First-principles data

At the DFT-PBEsol level, HfNiSi3 [#10] shows a density of electronic states g(E) within roughly 0.2 eV on either side of the Fermi level of 0.185 states/eV per atom, a Voigt–Reuss–Hill shear modulus of 93.39 GPa, a Young's modulus E in the Hill approximation of 235.0 GPa, a VRH Poisson's ratio of 0.258, a vL (polycrystal) of 6.251 km s⁻¹ and a shear sound speed (polycrystalline) of 3.568 km s⁻¹.
According to DFT-PBEsol, Sc4Zr2Al2SiC [I4/mmm] (-3.6% uniaxial strain along [100], other dimensions held) has a density of electronic states g(E) within roughly 0.2 eV on either side of the Fermi level of 0.464 states/eV per atom, a ΔE vs. the undeformed cell of 14.51 meV per atom and a tension-positive uniaxial stress of -6.454 GPa.
At the OFR2 level, Hf3PbO [#63] shows a density of electronic states g(E) within roughly 0.2 eV on either side of the Fermi level of 0.548 states/eV per atom.
At the DFT-r2SCAN level, Ta3Os [Pm-3n] (-0.75% uniaxial strain along [110]) shows a density of electronic states g(E) within roughly 0.2 eV on either side of the Fermi level of 0.558 states/eV per atom, a ΔE vs. the undeformed cell of 0.833 meV per atom and a tension-positive uniaxial stress of -2.050 GPa.